Simulation summary

CdCaBaSb2 (Cmc21) by PBEsol (remark: without LO-TO splitting) -> highest-frequency Γ mode without LO–TO splitting 215 cm^-1
Sn2Mg2SSe3 (Pmm2) by PBEsol -> ΔEf -0.82 eV per atom
GaPdZrMg (F-43m) by r2SCAN -> mean atomic volume 17.6 Å3/atom
Mo4SiCN2 (Pmm2) by PET-OMat-S (machine-learned potential) -> Voigt–Reuss–Hill shear modulus 143.0 GPa, aggregate Young's modulus Y (VRH) 369.4 GPa, polycrystalline Poisson's ratio ν (Hill average) 0.291, polycrystalline longitudinal sound velocity 7.708 km s⁻¹, shear sound speed (polycrystalline) 4.184 km s⁻¹, θD from elastic constants 616.1 K